Calculated properties

With DFT-HSE06, we obtain for a strontium substitutional on hafnium (Sr_Hf) in monoclinic hafnium dioxide (ground-state configuration in each charge state) (remark: not checked against measurements) a change in formation energy at a hydrostatic volume change of -1.5% (charge -2, Fermi level at the valence band top) of 284 meV, a change in formation energy at a hydrostatic volume change of +1.5% (charge -2, Fermi level at the valence band top) of -277 meV, a change in formation energy at -2% biaxial strain in the (001) plane (charge -2, Fermi level at the valence band top) of 680 meV, a change in formation energy at +2% biaxial strain in the (001) plane (charge -2, Fermi level at the valence band top) of -608 meV, a change in formation energy at -1% strain under uniaxial stress along [100] (charge -2, Fermi level at the valence band top) of 156 meV and a change in formation energy at +1% strain under uniaxial stress along [100] (charge -2, Fermi level at the valence band top) of -163 meV.